Computed values

Formula, Symmetry, System, experimental value, Functional, Result
rhombohedral K2GeTe3O12, "R-3m, no. 166", -, -, r2SCAN, crystal density 4.86 g/cm^3; energy relative to the most stable decomposition products -63 meV atom⁻¹; cohesive energy E_c 4.00 eV/atom
monoclinic La3Nd2Sn4, "P2_1/c, no. 14", -, -, r2SCAN+rVV10, crystal density 6.78 g/cm^3; energy relative to the most stable decomposition products 8 meV atom⁻¹; total DOS at the Fermi energy 0.53 per eV per atom
triclinic Y16Bi15RuO48, "P1, no. 1", -, -, r2SCAN, crystal density 7.12 g/cm^3; energy relative to the most stable decomposition products 89 meV atom⁻¹; cohesive energy E_c 5.54 eV/atom
monoclinic Fe3Te3O9(TeO3), "P2_1/c, no. 14", -, -, r2SCAN+U, crystal density 5.63 g/cm^3; energy relative to the most stable decomposition products 9 meV atom⁻¹
triclinic Fe11O12, "P-1, no. 2", -, -, r2SCAN+U+rVV10, crystal density 5.69 g/cm^3; energy relative to the most stable decomposition products 34 meV atom⁻¹
orthorhombic NaTmTi2O6, "Pmn2_1, no. 31", -, -, HSE06+D3, crystal density 6.10 g/cm^3; energy relative to the most stable decomposition products -6 meV atom⁻¹
monoclinic thallium zinc phosphate, "P2_1, no. 4", -, -, r2SCAN, crystal density 5.75 g/cm^3; energy relative to the most stable decomposition products -24 meV atom⁻¹; cohesive energy E_c 4.59 eV/atom
trigonal NiAuSn2, "P-3m1, no. 164", -, -, r2SCAN, crystal density 10.48 g/cm^3; energy relative to the most stable decomposition products -23 meV atom⁻¹; cohesive energy E_c 3.85 eV/atom; total DOS at the Fermi energy 0.47 per eV per atom
Ba9In4H, I4/m, -, -, r2SCAN+rVV10, crystal density 4.92 g/cm^3; energy relative to the most stable decomposition products 2 meV atom⁻¹; cohesive energy E_c 2.81 eV/atom; total DOS at the Fermi energy 1.15 per eV per atom
cubic W26Ge, "Im-3m, no. 229", spin polarization neglected, -, r2SCAN, crystal density 18.82 g/cm^3; cohesive energy E_c 7.78 eV/atom; total DOS at the Fermi energy 0.348 per eV per atom
cubic Ca7MgF16, "F-43m, no. 216", spin polarization neglected, -, PBE0, crystal density 3.15 g/cm^3
TiWNi6, P4/mmm, -, -, r2SCAN, crystal density 10.44 g/cm^3; energy relative to the most stable decomposition products 145 meV atom⁻¹; cohesive energy E_c 5.19 eV/atom; total DOS at the Fermi energy 0.98 per eV per atom
Mg2NiNb2O8, C2/c, -, -, r2SCAN, crystal density 4.95 g/cm^3; energy relative to the most stable decomposition products 29 meV atom⁻¹; cohesive energy E_c 6.05 eV/atom
Ni2CoO4 spinel, "Fd-3m, no. 227", -, -, r2SCAN, crystal density 5.95 g/cm^3; energy relative to the most stable decomposition products -27 meV atom⁻¹; cohesive energy E_c 4.86 eV/atom; total DOS at the Fermi energy 0.27 per eV per atom
triclinic VBe7Sn8Sb16, "P1, no. 1", -, -, r2SCAN, crystal density 5.44 g/cm^3; energy relative to the most stable decomposition products 44 meV atom⁻¹; cohesive energy E_c 3.07 eV/atom
bromellite (beryllium oxide), -, -, "density = 3.01 g/cm³ (wurtzite, X-ray density), cohesive energy = 1172 kJ/mol (heats of formation)", r2SCAN+rVV10, crystal density 3.03 g/cm^3; energy relative to the most stable decomposition products -2986 meV atom⁻¹; cohesive energy E_c 6.37 eV/atom
BiB15Se16, Cm, -, -, r2SCAN+D4, crystal density 4.87 g/cm^3; energy relative to the most stable decomposition products 161 meV atom⁻¹
monoclinic Rb2SrZn2O4, "C2/m, no. 12", -, -, r2SCAN, crystal density 4.68 g/cm^3; energy relative to the most stable decomposition products 9 meV atom⁻¹; cohesive energy E_c 3.78 eV/atom
orthorhombic calcium ferrate(IV), -, -, -, r2SCAN, crystal density 4.54 g/cm^3; energy relative to the most stable decomposition products -27 meV atom⁻¹; cohesive energy E_c 5.33 eV/atom; total DOS at the Fermi energy 0.18 per eV per atom
Sr2ZnGa7, P-4m2, -, -, r2SCAN+rVV10, crystal density 5.95 g/cm^3; energy relative to the most stable decomposition products -5 meV atom⁻¹; cohesive energy E_c 3.16 eV/atom; total DOS at the Fermi energy 0.26 per eV per atom
trigonal BiInTeO6, "P-31c, no. 163", -, -, r2SCAN, crystal density 7.33 g/cm^3; energy relative to the most stable decomposition products 16 meV atom⁻¹; cohesive energy E_c 4.06 eV/atom
kesterite Cu2ZnSiS4, I-4, -, "Cu2ZnSiS4 (orthorhombic wurtz-stannite, Pmn21): density = 3.97 g/cm³ (calculated from X-ray cell)", r2SCAN, crystal density 4.04 g/cm^3; cohesive energy E_c 3.90 eV/atom
cubic Ti16BC15, "Im-3m, no. 229", spin polarization neglected, -, r2SCAN, crystal density 4.86 g/cm^3; cohesive energy E_c 7.05 eV/atom; total DOS at the Fermi energy 0.141 per eV per atom
CuHg2BSe4, I-4, -, -, r2SCAN, crystal density 7.32 g/cm^3; energy relative to the most stable decomposition products 38 meV atom⁻¹; cohesive energy E_c 2.85 eV/atom